Task: estimate the harmonic transition-state theory on rev-vdW-DF2 result for the decomposition of chemisorbed or physisorbed CH₂N(CH)CH₂CH₂N to surface-bound CHN(CH)CH₂CH₂N and H on Co/Si-terminated CoSi₂(110) (remark: this method missed its lab check on barriers).
Answer: log10(k_f/s⁻¹) at 200 °C 9.4, log10(k_f/s⁻¹) at 300 °C 10.2, log10(k_f/s⁻¹) at 400 °C 10.8 and log10 of the site-normalized backward rate constant in s⁻¹ at unit coverages, 300 °C 8.7

Q: What does PBEsol on HSE06 geometries give for a Zr dopant on an Al site complexed with an Al-site vacancy in wurtzite AlN (P6₃mc, #186) (charge -1, spin 1/2, about C1 symmetry, nucleus: Al with 4 N at 1.87 to 1.90 Å, 1.87 Å from the atom with the most spin) (remark: the isotropic part lacks core polarization)?
A: The ²⁷Al Fermi contact coupling A_iso is -22.1 MHz and the b(²⁷Al) = (A_∥ − A_iso)/2 is 0.76 MHz.

Q: What does r2SCAN+rVV10//rev-vdW-DF2 give for the conversion of adsorbed CH₃CH(CH₃)OH to adsorbed CH₃C(CH₃)OH plus adsorbed hydrogen on Ru(0001) covered beforehand by 1.3 COD per nm² (1.59 nm² cell, cod: 1,5-cyclooctadiene) (remark: the same calculation in rev-vdW-DF2 missed its lab check on clean surfaces' barriers)?
A: The forward barrier E_a,fwd, referenced to the adsorbed reactant is 0.82 eV.

Q: What does HSE06 hybrid DFT give for a Si-site vacancy complexed with H at an interstitial site in zinc-blende SiGe (F4̄3m, #216) (ordered alloy, total magnetic moment 0 μB for q = +1 and 1 μB for q = 0)?
A: The charge-state transition level (0/+1) referenced to the VBM is 0.10 eV and the donor ionization energy (0/+1) is 0.99 eV.

Task: estimate the r2SCAN with a full core hole result for an O atom (neighbours Zn at 1.99 Å (which has 4 O), Zn at 2.01 Å (4 O), Zn at 2.01 Å (4 O), In at 2.08 Å (4 O); 2.63 Å from the defect) at an O vacancy (charge 0; the missing O was bonded to 2 In and 1 Zn; nearest metals In at 1.6 Å, Zn at 1.6 Å, In at 2.1 Å, Zn at 2.9 Å and Zn at 3.2 Å) in amorphous In-Zn oxide (In:Zn = 1:2) (1 eV broadening, energy scale calibrated to ZnO's measured peak) (remark: such values missed their lab check; a learned potential made the glass).
Answer: O K-edge absorption onset at a cross section of 0.25 Mb 531.22 eV, center of mass of the O K-edge XAS spectrum between 528 and 548 eV 538.47 eV, 1st peak energy in O K-XANES (of 2 peaks) 535.7 eV and position of the 2nd of 2 oxygen K-edge absorption peaks 537.3 eV

Task: estimate the PBEsol ΔSCF on r2SCAN+rVV10 geometries result for a Si atom (bonded to F and 3 C) of intact adsorbed SiMe3F on surface-hydroxylated m-HfO₂(1̄11) (2.3 OH_t and 2.3 OH_br per nm²) (adsorption density 0.76 nm⁻²) (remark: not checked against measurements; at best metastable, as a reacted form is lower).
Answer: core-level Si 2p3/2 binding-energy shift (relative to Si bonded to F and 3 C in gaseous SiMe3F) -0.03 eV

Task: estimate the PBEsol at r2SCAN's lattice result for a Ge dopant on a La site complexed with a N dopant on an O site in hexagonal La₂O₃ (P3̄m1, #164) (charge 0, at a 4-fold site of O, C1 but nearly Cs symmetry, local vibrational mode: the 2nd highest of 2 found about its light atoms, mostly of atoms other than the defect's N) (remark: its lab check passed, but had no case like this; may lie within the host's longitudinal optical band).
Answer: harmonic vibrational wavenumber 548 1/cm

Task: estimate the r2SCAN+rVV10 on rescaled rev-vdW-DF2 geometries result for subsurface F_i in RuAl(100) (Al termination) (weakest-bound of 4 F_ads per cell (5.6 nm⁻²) taken to its lowest-energy F_sub site ≤ 2.15 Å deep, the rest remaining F_ads) (remark: the same calculation in rev-vdW-DF2 missed its lab check on pure metals; metastable, as a structure with another adatom moved lies lower; reference state: has an imaginary mode, so a lower structure may lie near).
Answer: ΔE vs. F(ads) 5.11 eV

Task: estimate the r2SCAN on HSE06 geometries result for Al on Y's site next to a vacancy of O in cubic Y2O3 (Ia-3) (charge -1, spin 1/2, on the Y site with 6 O at a mean 2.28 Å, about C1 symmetry, nucleus: O with 1 Al at 1.80 Å and 3 Y at 2.30 to 2.39 Å, 4.39 Å from the atom with the most spin) (remark: the sign means little, as η is near 1).
Answer: C_Q(¹⁷O) -0.80 MHz

Task: estimate the r2SCAN+rVV10 result for a surface Ti atom (bonded to 5 N, and to Br of the adsorbate; 0.1 Å above the adsorbate-free surface's top heavy atom; one of 2 alike) beside reacted Br2 (split into 2 × Br (on Ti)) on bare (100) face of TiN (adsorption density 0.86 nm⁻²) (remark: other products may be lower).
Answer: shortest Ti–N bond length 2.13 Å, longest Ti–N bond 2.18 Å and Ti–Br bond length to the adsorbate 2.50 Å

Q: What does GGA-PBEsol give for the anatase polymorph of TiO₂ with 1 B and 1 Ta incorporated substitutionally at Ti sites for every 16 formula units (energetically preferred among sampled configurations, mechanically free, P1 structure, axes a ≤ b of the anatase parent cell) (remark: not checked against measurements)?
A: The a is 3.783 Å, the unit cell parameter b is 3.784 Å, the lattice constant c is 9.523 Å, the formula unit volume V_fu is 34.08 Å³ and the maximum lattice angle deviation from 90° is 0.8 deg.

Task: estimate the GGA-PBEsol result for charge-compensated La-doped tetragonal HfO₂ (P42/nmc) with La on 6.25% of cation sites and vacancies on 1.56% of O sites (0% biaxial strain relative to the polar phase's (001) plane, lowest-energy orientation for this phase, one Hf₃₀La₂O₆₃ SQS cell) (remark: not checked against measurements; the tetragonal cell is distorted, and is tetragonal only on average).
Answer: average high-frequency dielectric constant ε_∞ 5.11